First-principles data

Crystal & Symmetry & System & Functional & Remark & Result \\
\hline
zinc-blende ZnS & F-43m & (110) surface, 15.4 Å film & LDA & doubtful: it includes the strain energy of another functional's geometry & surface formation energy 0.64 J/m^2 \\
In3PAs2 & I-4m2 & (100) surface, 6.4 Å film & rev-vdW-DF2 & - & ionization potential 5.01 eV \\
ordered In0.75Ga0.25Se & #156 & - & r2SCAN+rVV10 & - & calculated maximum gap around the Fermi energy 0.813 eV; calculated HOMO-LUMO energy gap ΔE_HL 0.813 eV \\
gallium(III) sulfide (Ga2S3) & #44 & (100) face, 5.4-Å-thick slab & PBEsol+D3 & doubtful: it includes the strain energy of another functional's geometry & surface formation energy 0.73 J/m^2 \\
YCuZn2 & Fm-3m & - & GGA-PBE & - & compression modulus 77 GPa \\
RuIr3Si8 & Cmmm & - & revPBE & - & calculated E_gap 0.00 eV \\
zinc metagermanate (ZnGeO3) & #15 & - & GGA-PBEsol & - & Zn–neighbour distance averaged over the 6 closest atoms 2.118 angstrom \\
Ir2Pd & #139 & In substituting for Pd (In_Pd), doped with 20% indium and biaxially strained by -0.8% in the (001) plane & r²SCAN & - & DOS within ~0.4 eV of E_F 1.026 states/eV per atom \\
As2Ga2In4PSb3 & #5 & - & LDA & - & calculated E_gap 0.00 eV \\
AlRhCo2 & Pmmm & (110) surface, 6.3 Å film & LDA & - & work function 4.95 eV \\
(100)-oriented CuNi2Sn surface & #40 & 8.5-Å-thick slab & r2SCAN+rVV10 & doubtful: it includes the strain energy of another functional's geometry & surface formation energy 1.58 J/m^2 \\
ordered Hf0.5Ti0.5S2 & #10 & 2D slab, thickness of 2 layers & GLLB-SC & - & calculated minimum direct energy gap 0.989 eV \\
Al5As4Sb & I-4m2 & neutral Al vacancy (site 2 of 3), 30-atom cell & GGA-PBEsol & - & mean outward relaxation of the nearest neighbours around the defect -0.180 angstrom; maximum atomic displacement in the host lattice 0.222 angstrom \\
(001)-oriented Si4TiV surface & #13 & 5.8-Å-thick slab & GGA-PBE & - & work function 4.80 eV \\
Ru & Fm-3m & neutral Ru vacancy, 27-atom cell, from the pure elements & MACE-MPA-0 (machine-learned potential) & - & formation energy E_f 2.69 eV \\
Mn2SbPSe6 & R3 & - & rVV10 & - & V/N 24.3 Å^3/atom \\
ordered Ge0.75Si0.25 & #186 & P substituting for Ge (P_Ge) (next to 4 Ge), 1 in every 24 substituted & GGA-PBEsol & - & a 3.953 angstrom; cell parameter along the c axis 12.91 angstrom; average distance from the dopant site to its 4 nearest neighbors 2.413 angstrom; relative variation of the volume per atom -0.527 % \\
nickel germanide (NiGe) & - & (001)-oriented film, thickness ~9 Å, Si replacing the outermost Ge atoms & GGA-PBEsol & - & calculated E_gap 0.00 eV \\
Pb2SeSnTe2 & #8 & - & GGA-PBEsol & - & calculated E_gap 0.15 eV \\
SrCd2Sb2 & - & (11-20) film, about 9 Å thick, with As for the outermost Sb & GGA-PBEsol & - & conduction band minimum below the vacuum level 3.32 eV \\
AlGaIn2O6 & #187 & neutral vacancy on the O sublattice (V_O) (next to 3 Ga), 30-atom supercell & GGA-PBE & - & calculated maximum gap around the Fermi energy 1.685 eV; calculated HOMO-LUMO energy gap ΔE_HL 1.685 eV \\
HfSe4V & #10 & - & PBE+D3(BJ) & - & a 5.927 angstrom; lattice constant b 3.535 angstrom; cell parameter along the c axis 6.145 angstrom; crystallographic density D_x 7.033 g/cm^3; average nearest-neighbor distance 2.552 angstrom; lattice angle β of the conventional cell 90.11 ° \\
ordered In0.5Ga1.5S3 & #146 & neutral In interstitial (In_i), 30-atom supercell & GGA-PBE & doubtful & total spin magnetic moment of the cell 0.232 Bohr magnetons; maximum local spin moment 0.021 Bohr magnetons \\
(001)-oriented B3V2 surface & #63 & 6.0-Å-thick slab & GGA-PBE & - & DOS within ~0.2 eV of E_F 0.483 states/eV per atom \\